Computed values

Within r2SCAN, AlPt6Pd2 in P42/mnm is found to have an interband ε2 (0.5 eV) of 142, an interband ε2 (0.75 eV) of 78, an interband ε2 (1 eV) of 48, an interband ε2 (1.25 eV) of 38, an interband ε2 (1.5 eV) of 29 and an interband ε2 (2 eV) of 20.
Ta3As in I-4 was studied in r2SCAN, where its interband ε2 (3 eV) equals 18 and its interband ε2 (5 eV) equals 11.
Within r2SCAN+rVV10, NiSrC in P4/nmm is found to have an interband ε2 (0.5 eV) of 25, an interband ε2 (0.75 eV) of 22, an interband ε2 (1 eV) of 23, an interband ε2 (1.25 eV) of 25, an interband ε2 (1.5 eV) of 20 and an interband ε2 (2 eV) of 7.2.
Within r2SCAN, AlAuCu4 in C2/m is found to have an interband ε2 (0.5 eV) of 55, an interband ε2 (0.75 eV) of 33, an interband ε2 (1 eV) of 19, an interband ε2 (1.25 eV) of 11, an interband ε2 (1.5 eV) of 7.1 and an interband ε2 (2 eV) of 5.3.
InTi4C2Te in P-6m2 was studied in r2SCAN, where its interband ε2 (3 eV) equals 13 and its interband ε2 (5 eV) equals 13.
AuAg3La4 in Pmm2 was studied in r2SCAN, where its interband ε2 (3 eV) equals 7.4 and its interband ε2 (5 eV) equals 4.6.
AlMg4Sc5 in P4/mmm was studied in r2SCAN, where its interband ε2 (0.5 eV) equals 44, its interband ε2 (0.75 eV) equals 26, its interband ε2 (1 eV) equals 24, its interband ε2 (1.25 eV) equals 27, its interband ε2 (1.5 eV) equals 23 and its interband ε2 (2 eV) equals 19.
Within r2SCAN, Pt5NiSc6 in Cmmm is found to have an interband ε2 (0.5 eV) of 28, an interband ε2 (0.75 eV) of 10, an interband ε2 (1 eV) of 13, an interband ε2 (1.25 eV) of 8.1, an interband ε2 (1.5 eV) of 6.5 and an interband ε2 (2 eV) of 7.2.
Within r2SCAN, Nb4TaTi3 in Immm is found to have an interband ε2 (0.5 eV) of 125, an interband ε2 (0.75 eV) of 60, an interband ε2 (1 eV) of 40, an interband ε2 (1.25 eV) of 29, an interband ε2 (1.5 eV) of 20 and an interband ε2 (2 eV) of 15.
Within r2SCAN, RhZrAs in Pnma is found to have an interband ε2 (3 eV) of 18 and an interband ε2 (5 eV) of 9.3.
Within r2SCAN, ordered YIr2Sn0.5Ge1.5 in P-4m2 is found to have an interband ε2 (0.5 eV) of 31, an interband ε2 (0.75 eV) of 45, an interband ε2 (1 eV) of 36, an interband ε2 (1.25 eV) of 25, an interband ε2 (1.5 eV) of 19 and an interband ε2 (2 eV) of 18.
PdGe2Te4 in R-3m was studied in r2SCAN+rVV10, where its interband ε2 (0.5 eV) equals 56, its interband ε2 (0.75 eV) equals 25, its interband ε2 (1 eV) equals 34, its interband ε2 (1.25 eV) equals 59, its interband ε2 (1.5 eV) equals 36 and its interband ε2 (2 eV) equals 18.
Y6Ir5 in Immm was studied in r2SCAN, where its interband ε2 (3 eV) equals 9.9 and its interband ε2 (5 eV) equals 11.
Within r2SCAN, SmRu2 in P63/mmc is found to have an interband ε2 (3 eV) of 21 and an interband ε2 (5 eV) of 8.7.
B2 RuTa was studied in r2SCAN, where its interband ε2 (0.5 eV) equals 60, its interband ε2 (0.75 eV) equals 32, its interband ε2 (1 eV) equals 17, its interband ε2 (1.25 eV) equals 17, its interband ε2 (1.5 eV) equals 13 and its interband ε2 (2 eV) equals 13.
Within r2SCAN, Rh5Mg2Si2As in P4/mbm is found to have an interband ε2 (3 eV) of 12 and an interband ε2 (5 eV) of 8.1.
AuTe2Se in C2/m was studied in r2SCAN+rVV10, where its interband ε2 (3 eV) equals 4.8 and its interband ε2 (5 eV) equals 3.7.
In2RuLa8 in C2/m was studied in r2SCAN, where its interband ε2 (0.5 eV) equals 69, its interband ε2 (0.75 eV) equals 53, its interband ε2 (1 eV) equals 42, its interband ε2 (1.25 eV) equals 35, its interband ε2 (1.5 eV) equals 32 and its interband ε2 (2 eV) equals 24.
B2 PdZn in Pm-3m was studied in r2SCAN, where its interband ε2 (0.5 eV) equals 29, its interband ε2 (0.75 eV) equals 26, its interband ε2 (1 eV) equals 16, its interband ε2 (1.25 eV) equals 9.5, its interband ε2 (1.5 eV) equals 6.7 and its interband ε2 (2 eV) equals 7.2.
Within r2SCAN, Mg3Pt4Ga4 in Immm is found to have an interband ε2 (0.5 eV) of 106, an interband ε2 (0.75 eV) of 58, an interband ε2 (1 eV) of 50, an interband ε2 (1.25 eV) of 34, an interband ε2 (1.5 eV) of 27 and an interband ε2 (2 eV) of 14.
YIr2Al10 in Cmcm was studied in r2SCAN, where its interband ε2 (0.5 eV) equals 57, its interband ε2 (0.75 eV) equals 46, its interband ε2 (1 eV) equals 41, its interband ε2 (1.25 eV) equals 37, its interband ε2 (1.5 eV) equals 31 and its interband ε2 (2 eV) equals 32.
IrCoFe in I4mm was studied in r2SCAN, where its interband ε2 (3 eV) equals 21 and its interband ε2 (5 eV) equals 7.7.
Mg2Sb in C2/m was studied in r2SCAN, where its interband ε2 (0.5 eV) equals 14, its interband ε2 (0.75 eV) equals 15, its interband ε2 (1 eV) equals 13, its interband ε2 (1.25 eV) equals 12, its interband ε2 (1.5 eV) equals 13 and its interband ε2 (2 eV) equals 14.
Within r2SCAN, Sc5Rh4Pd in P4/mmm is found to have an interband ε2 (3 eV) of 6.4 and an interband ε2 (5 eV) of 13.
Within r2SCAN, BiSc6As2P3 in C2/m is found to have an interband ε2 (0.5 eV) of 8.7, an interband ε2 (0.75 eV) of 6.5, an interband ε2 (1 eV) of 11, an interband ε2 (1.25 eV) of 14, an interband ε2 (1.5 eV) of 14 and an interband ε2 (2 eV) of 13.
Within r2SCAN, Hf4GeAs3 in P-3m1 is found to have an interband ε2 (3 eV) of 9.8 and an interband ε2 (5 eV) of 11.
Within r2SCAN, PtZr3N in Cmcm is found to have an interband ε2 (3 eV) of 9.2 and an interband ε2 (5 eV) of 11.
Hf3CTe in Cmcm was studied in r2SCAN, where its interband ε2 (0.5 eV) equals 53, its interband ε2 (0.75 eV) equals 58, its interband ε2 (1 eV) equals 40, its interband ε2 (1.25 eV) equals 32, its interband ε2 (1.5 eV) equals 24 and its interband ε2 (2 eV) equals 17.
GaAuMg3 in C2/m was studied in r2SCAN, where its interband ε2 (0.5 eV) equals 131, its interband ε2 (0.75 eV) equals 68, its interband ε2 (1 eV) equals 42, its interband ε2 (1.25 eV) equals 29, its interband ε2 (1.5 eV) equals 23 and its interband ε2 (2 eV) equals 21.
Within r2SCAN, Ru5ZrSc2Si2 in P4/mbm is found to have an interband ε2 (0.5 eV) of 34, an interband ε2 (0.75 eV) of 24, an interband ε2 (1 eV) of 17, an interband ε2 (1.25 eV) of 13, an interband ε2 (1.5 eV) of 13 and an interband ε2 (2 eV) of 18.
Within r2SCAN, Y2IrB10 in Pbam is found to have an interband ε2 (0.5 eV) of 13, an interband ε2 (0.75 eV) of 8.7, an interband ε2 (1 eV) of 8.8, an interband ε2 (1.25 eV) of 8.9, an interband ε2 (1.5 eV) of 9.7 and an interband ε2 (2 eV) of 9.2.
Within r2SCAN, Sn6MgLa in P4/mmm is found to have an interband ε2 (3 eV) of 15 and an interband ε2 (5 eV) of 4.4.